First-principles data

calcite-type TiBO3 (R-3c, no. 167); GGA-PBEsol; electronic DOS in a window of about ±0.4 eV centered on the Fermi energy 0.514 states/eV per atom; spin polarization P close to the Fermi level 97.76 %; largest local magnetic moment (spin contribution) 0.784 Bohr magnetons
CoNi3 (P-6m2, no. 187); HSEsol (remark: doubtful: the cells may be in different spin or electronic states, so their differences needn't come from the stated change); magnetic moment per atom 1.10 μB per atom [experimental value: CoNi3 (Fm-3m): saturation moment per atom 0.9 μB (extrapolated to 0 K and infinite field, magnetic induction)]
RbNaPb2As2 (P3m1), (11-20) surface, 8.5 Å film; AM05; electron affinity (EA) 2.63 eV
WReS4 (P-1), sheet, 2 layers; r²SCAN; ionization energy 5.90 eV
HfGeO4 (I41/amd, no. 141), (110) surface plane, 11.8 Å film; optB86b-vdW; calculated smallest direct gap 3.630 eV
Ga2Te5 (C2/m, no. 12); r2SCAN+D3(BJ); volume per atom 32.1 Å³ per atom
In4NPAs2 (Pmm2, no. 25), Al on the In site (next to 1 N), 1 in 16; GGA-PBEsol; calculated HOMO-LUMO gap 0.000 eV
Ti4InGeC2 (P-6m2, no. 187), (11-20) surface plane, 4.6 Å film; HISS (remark: doubtful: it includes the strain energy of another functional's geometry); surface energy γ 2.45 J/m^2
Ga5PSb4 (Imm2), (100) surface, 4.2 Å film; HSE; calculated band-gap energy 1.74 eV
Sb4O5Cl2 (P21/c, no. 14), Se on the Cl site, 1 in 8; r²SCAN; net magnetic moment of the simulation cell (spin only) 1 Bohr magnetons; largest local magnetic moment (spin contribution) 0.430 Bohr magnetons
TiCu2 (P63/mmc, no. 194), Fe on the Cu site (site 1 of 2), 1 in 24; SevenNet-0 (machine-learned potential); ΔE_sub -0.11 eV
ScNb2B6 (P6/mmm, no. 191), (10-10) surface plane, 18.6 Å film; HSE; electronic DOS in a window of about ±0.2 eV centered on the Fermi energy 0.161 states/eV per atom
TaMoS3Se (P1); vdW-DF3-opt1; electronic DOS in a window of about ±0.4 eV centered on the Fermi energy 0.530 states/eV per atom
Ag6NiRh2Au3 (Cmmm, no. 65); AM05 (remark: doubtful: it includes the strain energy of another functional's geometry); heat of formation 0.16 eV/atom
Pd2Ag2Al (I4/mmm, no. 139); MS0 (remark: doubtful: it includes the strain energy of another functional's geometry); heat of formation -0.54 eV/atom
Cu3Al2GaTe6 (P31m, no. 157); r²SCAN; polycrystalline shear wave velocity 2.001 km s⁻¹; θ_D^el 220.6 K